{"formula": "IrPtP4", "sg": "Pbca", "xc": "r²SCAN", "density [g/cm^3]": 9.19, "cohesive energy [eV atom⁻¹]": 5.19}
{"formula": "orthorhombic Sr2SiO4", "xc": "r²SCAN", "density [g/cm^3]": 4.56, "energy above the convex hull of competing phases [meV per atom]": 6, "cohesive energy [eV atom⁻¹]": 6.09, "experiment": "density 4.5 g/cm³ (orthorhombic, 298 K)"}
{"formula": "OsIr2ZnGa2Ge2", "sg": "P-4n2", "xc": "r²SCAN", "density [g/cm^3]": 12.80, "energy above the convex hull of competing phases [meV per atom]": 55, "cohesive energy [eV atom⁻¹]": 4.94}
{"formula": "WTe3O9", "sg": "R-3", "xc": "r2SCAN+rVV10", "density [g/cm^3]": 6.52, "cohesive energy [eV atom⁻¹]": 4.67}
{"formula": "L11 CoPt", "sg": "R-3m", "xc": "r²SCAN", "density [g/cm^3]": 15.75, "energy above the convex hull of competing phases [meV per atom]": 88, "cohesive energy [eV atom⁻¹]": 5.25, "N(EF) [per eV per atom]": 0.87, "experiment": "CoPt (P4/mmm): density 15.5 g/cm³ (permanent magnet grade)"}
{"formula": "CuHgCd2AlTe5", "sg": "P1", "xc": "r2SCAN+rVV10", "density [g/cm^3]": 6.11, "cohesive energy [eV atom⁻¹]": 2.77}
{"formula": "AlSiC2", "sg": "P-4m2", "xc": "r²SCAN", "density [g/cm^3]": 2.92, "energy above the convex hull of competing phases [meV per atom]": 334, "cohesive energy [eV atom⁻¹]": 5.78, "N(EF) [per eV per atom]": 0.26}
{"formula": "OsSi2", "sg": "P4/mmm", "xc": "r2SCAN+rVV10", "density [g/cm^3]": 9.39, "cohesive energy [eV atom⁻¹]": 6.28, "N(EF) [per eV per atom]": 0.184, "experiment": "OsSi2 (orthorhombic, Cmce): density 9.66 g/cm³"}
{"formula": "SrNiH3", "sg": "Cmcm", "xc": "r²SCAN", "density [g/cm^3]": 4.27, "energy above the convex hull of competing phases [meV per atom]": 17, "cohesive energy [eV atom⁻¹]": 3.16}
{"formula": "Hf3B2C2", "sg": "R-3m", "xc": "r²SCAN", "density [g/cm^3]": 12.09, "energy above the convex hull of competing phases [meV per atom]": 36, "cohesive energy [eV atom⁻¹]": 7.71, "N(EF) [per eV per atom]": 0.15}
{"formula": "Lu3ScO6", "sg": "Ia-3", "xc": "r²SCAN", "density [g/cm^3]": 8.27, "energy above the convex hull of competing phases [meV per atom]": 10, "cohesive energy [eV atom⁻¹]": 7.26}
{"formula": "LiBe2BO4", "sg": "I-4", "xc": "r²SCAN", "density [g/cm^3]": 3.00, "energy above the convex hull of competing phases [meV per atom]": 90, "cohesive energy [eV atom⁻¹]": 6.02}
{"formula": "Heusler LiAg2Sn", "sg": "Fm-3m", "xc": "r²SCAN", "density [g/cm^3]": 7.82, "energy above the convex hull of competing phases [meV per atom]": 10, "cohesive energy [eV atom⁻¹]": 2.84, "N(EF) [per eV per atom]": 0.23}
{"formula": "Mg4P6N12Te", "sg": "P6_3mc", "xc": "r²SCAN", "density [g/cm^3]": 2.95, "energy above the convex hull of competing phases [meV per atom]": 182, "cohesive energy [eV atom⁻¹]": 4.56}
{"formula": "Sr3CaB8O16", "sg": "P-1", "xc": "r²SCAN", "density [g/cm^3]": 3.44, "energy above the convex hull of competing phases [meV per atom]": 17, "cohesive energy [eV atom⁻¹]": 6.53}
{"formula": "CsK4Ba", "sg": "P-3m1", "xc": "revTPSS", "density [g/cm^3]": 1.51, "N(EF) [per eV per atom]": 1.10}
{"formula": "KNaHCl", "sg": "R3m", "xc": "r²SCAN", "density [g/cm^3]": 1.81, "energy above the convex hull of competing phases [meV per atom]": 85, "cohesive energy [eV atom⁻¹]": 2.57}
{"formula": "Mo6OsGe", "sg": "Pm-3", "xc": "r²SCAN", "density [g/cm^3]": 11.43, "cohesive energy [eV atom⁻¹]": 5.77, "N(EF) [per eV per atom]": 0.974}
{"formula": "Ni8Ge3O12(AsO4)", "sg": "Pm", "xc": "r²SCAN", "density [g/cm^3]": 6.02, "energy above the convex hull of competing phases [meV per atom]": 42, "cohesive energy [eV atom⁻¹]": 4.87}
{"formula": "Cs7Ag3", "sg": "P-3m1", "xc": "GGA-PBEsol", "density [g/cm^3]": 2.63, "energy above the convex hull of competing phases [meV per atom]": 53, "N(EF) [per eV per atom]": 0.84}
{"formula": "MgTi3N4", "sg": "Cmmm", "xc": "r²SCAN", "density [g/cm^3]": 4.87, "energy above the convex hull of competing phases [meV per atom]": -2, "cohesive energy [eV atom⁻¹]": 6.13, "N(EF) [per eV per atom]": 0.31}
{"formula": "Li2CuSb", "sg": "F-43m", "xc": "GGA-PBEsol", "density [g/cm^3]": 5.43, "energy above the convex hull of competing phases [meV per atom]": 23}
{"formula": "Co2AlB2", "sg": "Cmmm", "xc": "r²SCAN", "density [g/cm^3]": 6.25, "energy above the convex hull of competing phases [meV per atom]": 69, "cohesive energy [eV atom⁻¹]": 5.35, "N(EF) [per eV per atom]": 0.36}
{"formula": "AlGe2Si2As", "sg": "Imm2", "xc": "r2SCAN+rVV10", "density [g/cm^3]": 3.87, "cohesive energy [eV atom⁻¹]": 4.25}
{"formula": "BaAl4SnTe8", "sg": "C2", "xc": "r²SCAN", "density [g/cm^3]": 4.70, "energy above the convex hull of competing phases [meV per atom]": 39, "cohesive energy [eV atom⁻¹]": 3.45}
{"formula": "NiPd2GaTe2", "sg": "P6_3/mmc", "xc": "r²SCAN", "density [g/cm^3]": 8.06, "energy above the convex hull of competing phases [meV per atom]": 41, "cohesive energy [eV atom⁻¹]": 3.77, "N(EF) [per eV per atom]": 0.59}
{"formula": "TiTaO4", "sg": "F222", "xc": "r2SCAN+U", "density [g/cm^3]": 6.43, "energy above the convex hull of competing phases [meV per atom]": 58, "N(EF) [per eV per atom]": 0.10}
{"formula": "Sr4TiTa3O12", "sg": "Cmmm", "xc": "r²SCAN", "density [g/cm^3]": 7.32, "energy above the convex hull of competing phases [meV per atom]": 33, "cohesive energy [eV atom⁻¹]": 6.73, "N(EF) [per eV per atom]": 0.22}
{"formula": "CoNi5H3", "sg": "P31m", "xc": "r²SCAN", "density [g/cm^3]": 8.47, "energy above the convex hull of competing phases [meV per atom]": 63, "cohesive energy [eV atom⁻¹]": 3.84, "N(EF) [per eV per atom]": 0.88}
{"formula": "Zn2Ge2Sb3As", "sg": "C2", "xc": "r²SCAN", "density [g/cm^3]": 5.53, "energy above the convex hull of competing phases [meV per atom]": 26, "cohesive energy [eV atom⁻¹]": 2.72}
{"formula": "Sc2TiN3", "sg": "I4/mmm", "xc": "r²SCAN", "density [g/cm^3]": 4.67, "energy above the convex hull of competing phases [meV per atom]": 22, "cohesive energy [eV atom⁻¹]": 6.60, "N(EF) [per eV per atom]": 0.23}
{"formula": "Li2Ca3Ge2Te4Se2", "sg": "R-3m", "xc": "r2SCAN+rVV10", "density [g/cm^3]": 4.61, "energy above the convex hull of competing phases [meV per atom]": 78, "cohesive energy [eV atom⁻¹]": 3.80}